Simulation summary

With r2SCAN+rVV10, we obtain for MoOCl4 adsorbed on a full inhibitor layer of butanal (bound by butanal → C4H7O* + ½ H2; 5.9 per nm²), less one molecule per cell, on bare Mo(110) (1.54 nm² cell) (remark: it binds more strongly between the inhibitors; the adsorbed precursor is ionized, so this holds only at about one per cell) a nearest-neighbour distance from the molecule's Mo to inhibitor H of 2.99 Å, a height of the precursor's Mo relative to the undisturbed layer's topmost non-H atom of 1.0 Å and an adsorbate net charge from Bader analysis of -0.85 e.